Computed values

HSE06 run on LaOPTi [P4/nmm], arsenic substituting for phosphorus, on 1 of 8 sublattice sites finished: density of states N(E) averaged over approximately E_F ± 0.4 eV = 0.329 states/eV per atom
r²SCAN run on AlAs₆In₅ [C2] finished: lattice parameter a = 6.034 Å, cell length b = 18.09 Å, c-axis lattice parameter = 6.033 Å
BLYP+D3 run on Cd2Hg4Se3S3 [P1] (remark: doubtful: it includes the strain energy of another functional's geometry) finished: formation energy per atom = -0.55 eV/atom
r²SCAN run on Ni₄Pt₅ [C2/m] finished: shortest interatomic distance = 2.616 Å
WC run on H₂SSeY₂(112̄0) surface [P3̄m1], 5.6 Å slab (remark: doubtful: it includes the strain energy of another functional's geometry) finished: γ_surf = 1.23 J m-2
vdW-DF-cx run on B2 InRh, aluminum substituting for indium, on 1 of 16 sublattice sites finished: density of states N(E) averaged over approximately E_F ± 0.4 eV = 0.512 states/eV per atom
PBEsol run on ordered Mg₀.₅Cd₀.₅Se₀.₅Te₀.₅ [R3m] finished: calculated E_gap = 0.96 eV
RS-DDH+SOC run on Th3P4-type N₄Zr₃, ruthenium substituting for zirconium, on 1 of 12 sublattice sites (remark: doubtful) finished: calculated largest energy gap near the Fermi level = 0.632 eV [measured: undoped N4Zr3 (cubic (c-N4Zr3), I-43d): band gap 1.6 eV]
r2SCAN+SOC run on AuCuZr(100) surface [I4mm], 6.8 Å slab finished: WF = 3.79 eV
PBEsol run on Mo₂O₈W, 2D sheet finished: WF = 5.78 eV
LDA run on Pt₂Si₃ [P6₃/mmc], rhenium substituting for silicon (4-fold site), on 1 of 18 sublattice sites finished: density of states N(E) averaged over approximately E_F ± 0.4 eV = 0.360 states/eV per atom
r²SCAN run on AlFe₂LaO₆(100) surface [Imm2], 8.4 Å slab finished: CBM depth below vacuum = 5.22 eV
HSE06 run on Br₂ClIPdRb₂ [Amm2] finished: Debye temperature (elastic) = 121.1 K
r²SCAN run on Hf4ZnN2S [P-6m2], neutral S vacancy, 32-atom cell finished: mean radial shift ⟨Δr⟩ of the defect's first neighbours (negative if inward) = -0.011 Å, largest displacement of a host atom = 0.065 Å
rev-vdW-DF2 run on AsSr(100) surface [Immm], 9.1 Å slab (remark: doubtful: it includes the strain energy of another functional's geometry) finished: γ_surf = 0.76 J m-2
HSE06 run on Y5Ir2Ga [Fmmm], Ta substituting for Y (3-fold site), 1 in 20 finished: density of states N(E) averaged over approximately E_F ± 0.4 eV = 0.737 states/eV per atom
PBEsol run on AgBr3 [R-3m], (11-20) surface, 6.3 Å film finished: γ_surf = 0.11 J m-2
PBEsol+SOC run on TiAu2Al [P4/mmm], (110) surface, 6.5 Å film finished: largest local magnetic moment (spin contribution) = 0.807 μ_B, maximum absolute site-resolved orbital moment m_orb = 0.034 μ_B
r²SCAN run on ScSe [P63/mmc], neutral Sc vacancy, 32-atom cell, Sc-rich (remark: doubtful) finished: defect formation energy = 0.77 eV
PBEsol run on O₃Pb₂(112̄0) surface [R3̄], 8.6 Å slab finished: calculated direct gap E_g,dir = 1.147 eV
r²SCAN run on Li₅Lu [C2/m] finished: density of states N(E) averaged over approximately E_F ± 0.4 eV = 0.607 states/eV per atom
LDA run on GaPdRhZn(110) surface [P4mm], 12.9 Å slab finished: WF = 5.12 eV
HSE06 run on ordered GeSe₀.₅Te₀.₅ [R3m], neutral germanium-on-selenium antisite defect, supercell of 28 atoms finished: calculated largest energy gap near the Fermi level = 0.502 eV, calculated HOMO-LUMO energy gap ΔE_HL = 0.000 eV
r²SCAN run on AlCuSSe [I2₁2₁2₁], phosphorus substituting for sulfur, on 1 of 8 sublattice sites finished: net spin magnetic moment per cell = 1 μ_B, largest local magnetic moment (spin contribution) = 0.172 μ_B